First-principles data

When Fe2SiO4 (iron orthosilicate) (R-3, No. 148) is calculated with r2SCAN+U, the formation energy is -2.19 eV/atom. In experiments on Fe2SiO4 (fayalite, Pnma), the formation enthalpy is -1479.9 kJ/mol (298 K).

When NaZn4As3 (R-3m, No. 166) is calculated with r²SCAN, the formation energy is -0.36 eV/atom.

When Al2S3 (aluminum sulfide) (R-3c, No. 167) is calculated with r²SCAN, the formation energy is -1.21 eV/atom. As measured, Al2S3 (P61) has a formation enthalpy of -172.9 kcal/mol (298 K, combustion microbomb calorimetry).

When AgP3Se6 (C2, No. 5) is calculated with r2SCAN+rVV10, the formation energy is -0.08 eV/atom.

When Sr2ZnS3 (Pnma) is calculated with r²SCAN, the formation energy is -1.93 eV/atom.

We ran r2SCAN+rVV10 on BiIn3S4 (Cc) and found that its formation energy is -0.54 eV/atom.

When AgCr2S4 (Fd-3m) is calculated with r²SCAN, the formation energy is -0.79 eV/atom.

When V4Fe2Si5 (Ibam, No. 72) is calculated with r²SCAN, the formation energy is -0.46 eV/atom.